Sr3Sn4Sb (Cmc21) by r2SCAN+rVV10 -> net magnetic moment μ 0.00 μ_B/atom
NaAlMo₂O₈ (C2/c) by HSE06 hybrid DFT -> calculated band gap E_g 5.32 eV; vs lab value: optical gap 4.5 eV (monoclinic, ceramic, diffuse reflectance)
Pb₅Zr₂Ti₃O₁₅ (Cm) by r2SCAN meta-GGA -> net magnetic moment μ 0.00 μ_B/atom
Mg₇CdZn₁₆S₂₄ (Pm) by r2SCANh -> formation energy from the elements -1.20 eV/atom
Bi7VSb24Se48 (Cm) by r2SCAN+rVV10 (remark: the magnetic order is undecided) -> net magnetic moment μ 0.03 μ_B/atom
Co5O8 (F-43m) by r2SCAN meta-GGA -> volume 9.7 Å³ per atom
V₄SiC₂ (Cmcm) by r2SCAN meta-GGA -> r2SCAN full-QHA average linear CTE at 300 K 6.7 10⁻⁶/K, degree of cancellation of the positive thermal expansivity contribution by negative-γ phonon modes at T = 300 K (r2SCAN meta-GGA) 0.00 %
Fe₄Ni (Fmmm) by r2SCAN meta-GGA -> highest magnetic moment on any atom 2.84 μB, magnetization 2.31 T, spin polarization ratio at the Fermi energy (absolute value) 66 %, energy advantage of parallel spin alignment over the best alternative arrangement 36 meV per magnetic atom; vs lab value: Fe0.8Ni0.2 (alloy): saturation moment per atom 2.22 μB
Ba₂GeSb₂ (221̄) (P2₁/c) by r2SCAN+rVV10 -> valence band maximum below the vacuum level 3.79 eV
Y₃Fe₅O₁₂ garnet by r2SCAN meta-GGA -> net magnetic moment μ 0.25 μ_B/atom; vs lab value: saturation moment per atom 0.251 μB (garnet, 0 K)
Ca₃NiV₁₂O₃₂ (C2/m) by r2SCAN+U (remark: the magnetic order is undecided) -> highest magnetic moment on any atom 1.72 μB, magnetization 0.04 T, energy advantage of parallel spin alignment over the best alternative arrangement -3 meV per magnetic atom
Sr₃AlSb₃ (Cmce) by DD-r2SCANH with spin-orbit coupling -> calculated band gap E_g 1.08 eV; vs lab value: band gap 0.7 eV
AgCuS (Cmcm) by r2SCAN meta-GGA -> formation energy from the elements -0.18 eV/atom
AgCuGeSe₃ (Cc) by r2SCAN meta-GGA -> incompressibility 59 GPa
CoSbS (100) (P2₁3), treated as non-magnetic by r2SCAN meta-GGA -> valence band maximum below the vacuum level 4.96 eV
HgCd₃Se₄ (P4̄3m) by r2SCAN+rVV10 -> formation energy from the elements -0.60 eV/atom
ZrNbC2 (R-3m), dilute B solute by r2SCAN meta-GGA -> solution energy of B on the C site 0.38 eV, solution energy of B on the C site at saturation 1.01 eV, misfit volume of substitutional boron on the carbon sublattice 2.3 Å3
SnGe₃Te₄ (R3m) by HSE06 with spin-orbit coupling -> E_g,dir − E_g (HSE06+SOC) 0.00 eV, E_g(HSE06) − E_g(HSE06+SOC) 0.04 eV
LiSn₃Se₄ (105) (I4/mmm) by RPBE -> γ_surf 0.09 J/m2
Hg4SeS3 (Pmn21) by r2SCAN meta-GGA -> calculated band gap E_g 0.00 eV
Ag₃AsO₄ (P4̄3n) by r2SCAN meta-GGA -> net magnetic moment μ 0.00 μ_B/atom
Ti₇SnV₁₆O₃₂ (I4̄2m) by r2SCAN+U -> net magnetic moment μ 0.00 μ_B/atom
Cu₂GeSeS₂ (010) (Cc) by r2SCAN meta-GGA -> γ_surf 0.47 J/m2
LiCa₂NiN₂ (Pmmm) by r2SCAN meta-GGA -> formation energy from the elements -0.78 eV/atom